Computed values

[r2SCAN+rVV10] amorphous 43.6In2O3–49.6SnO2–6.8Ga2O3 (mol%) (remark: a learned potential made the glass): dielectric constant (electronic part) = 4.35, total static dielectric constant = 16.0
[r2SCAN+rVV10] amorphous Si69La25Zr6 oxide (remark: a learned potential made the glass): dielectric constant (electronic part) = 2.80, total static dielectric constant = 9.62
[r2SCAN+rVV10] amorphous Sn72Ga28 oxide (remark: a learned potential made the glass): dielectric constant (electronic part) = 4.17, total static dielectric constant = 14.7
[r2SCAN+rVV10] amorphous As25Se70S5 (remark: a learned potential made the glass): dielectric constant (electronic part) = 7.71, total static dielectric constant = 10.2
[r2SCAN+rVV10] amorphous In53Ga18Zn15Sn14 oxide (remark: a learned potential made the glass): dielectric constant (electronic part) = 4.29, total static dielectric constant = 15.1
[r2SCAN+rVV10] amorphous Ge17As8Se75 (remark: a learned potential made the glass): dielectric constant (electronic part) = 6.55, total static dielectric constant = 8.92
[r2SCAN+rVV10] amorphous Si0.64B0.29Al0.07O0.496N0.882 (remark: a learned potential made the glass): dielectric constant (electronic part) = 3.33, total static dielectric constant = 6.53
[r2SCAN+rVV10] amorphous Si0.7Ca0.24Al0.06O0.413N0.878 (remark: a learned potential made the glass): dielectric constant (electronic part) = 3.53, total static dielectric constant = 9.12
[r2SCAN+rVV10] amorphous Si0.75Zr0.25O1.607N0.262 (remark: a learned potential made the glass): dielectric constant (electronic part) = 2.98, total static dielectric constant = 7.32
[r2SCAN+rVV10] amorphous Si0.93Al0.07O0.824N0.761 (remark: a learned potential made the glass): dielectric constant (electronic part) = 3.07, total static dielectric constant = 6.23
[r2SCAN+rVV10] amorphous 51TiO2–49MgO (mol%) (remark: a learned potential made the glass): dielectric constant (electronic part) = 4.25, total static dielectric constant = 20.9
[r2SCAN+rVV10] amorphous Al0.56Lu0.33Si0.11O0.622N0.622 (remark: a learned potential made the glass): dielectric constant (electronic part) = 4.06, total static dielectric constant = 13.8
[r2SCAN+rVV10] amorphous Ge17In12Te71 (remark: a learned potential made the glass): dielectric constant (electronic part) = 16.1, total static dielectric constant = 38.2
[r2SCAN+rVV10] amorphous 44.9In2O3–34.8SnO2–20.3WO3 (mol%) (remark: a learned potential made the glass): dielectric constant (electronic part) = 4.40, total static dielectric constant = 16.5
[r2SCAN+rVV10] amorphous Al57Si36Ca7 oxide (remark: a learned potential made the glass): dielectric constant (electronic part) = 2.54, total static dielectric constant = 6.69
[r2SCAN+rVV10] amorphous Si0.58Al0.3Zr0.12O1.023N0.551 (remark: a learned potential made the glass): dielectric constant (electronic part) = 3.35, total static dielectric constant = 8.80
[r2SCAN+rVV10] amorphous 44.4La2O3–37TiO2–14.8ZrO2–3.7Ta2O5 (mol%) (remark: a learned potential made the glass): dielectric constant (electronic part) = 4.38, total static dielectric constant = 24.1
[r2SCAN+rVV10] amorphous Al0.79Hf0.21O0.705N0.6 (remark: a learned potential made the glass): dielectric constant (electronic part) = 4.07, total static dielectric constant = 13.2
[r2SCAN+rVV10] amorphous Hf61Ta31Ba8 oxide (remark: a learned potential made the glass): dielectric constant (electronic part) = 4.27, total static dielectric constant = 18.0
[r2SCAN+rVV10] amorphous 53.8Ta2O5–46.2SiO2 (mol%) (remark: a learned potential made the glass): dielectric constant (electronic part) = 3.61, total static dielectric constant = 13.6
[r2SCAN+rVV10] amorphous As27Si10Ge9Se54 (remark: a learned potential made the glass): dielectric constant (electronic part) = 6.78, total static dielectric constant = 9.26
[r2SCAN+rVV10] amorphous 66.3SiO2–20.5Al2O3–13.3MgO (mol%) (remark: a learned potential made the glass): dielectric constant (electronic part) = 2.40, total static dielectric constant = 5.84
[r2SCAN+rVV10] amorphous 26.6La2O3–17.3Sc2O3–33.1TiO2–23ZrO2 (mol%) (remark: a learned potential made the glass): dielectric constant (electronic part) = 4.47, total static dielectric constant = 22.9
[r2SCAN+rVV10] amorphous 50Al2O3–50Nb2O5 (mol%) (remark: a learned potential made the glass): dielectric constant (electronic part) = 3.74, total static dielectric constant = 13.7
[r2SCAN+rVV10] amorphous 65.5ZnO–17Ga2O3–17.5ZrO2 (mol%) (remark: a learned potential made the glass): dielectric constant (electronic part) = 4.00, total static dielectric constant = 14.5
[r2SCAN+rVV10] amorphous Zr65Ta35 oxide (remark: a learned potential made the glass): dielectric constant (electronic part) = 4.61, total static dielectric constant = 22.4
[r2SCAN+rVV10] amorphous 29.7Ga2O3–26.6In2O3–43.8ZnO (mol%) (remark: a learned potential made the glass): dielectric constant (electronic part) = 4.01, total static dielectric constant = 14.0
[r2SCAN+rVV10] amorphous 33.1La2O3–24.4Ta2O5–42.5GeO2 (mol%) (remark: a learned potential made the glass): dielectric constant (electronic part) = 3.84, total static dielectric constant = 16.6
[r2SCAN+rVV10] amorphous Ge29In14Se40Te17 (remark: a learned potential made the glass): dielectric constant (electronic part) = 10.9, total static dielectric constant = 21.7
[r2SCAN+rVV10] amorphous Si56N44 (mass density 2.608 g cm⁻³) (remark: a learned potential made the glass): dielectric constant (electronic part) = 6.83, total static dielectric constant = 10.9
[r2SCAN+rVV10] amorphous 62.2SnO2–34.2ZnO–3.6Al2O3 (mol%) (remark: a learned potential made the glass): dielectric constant (electronic part) = 4.18, total static dielectric constant = 14.4
[r2SCAN+rVV10] amorphous Si30.6Sr10.5Al2.6O18N38.3 (remark: a learned potential made the glass): dielectric constant (electronic part) = 3.49, total static dielectric constant = 9.37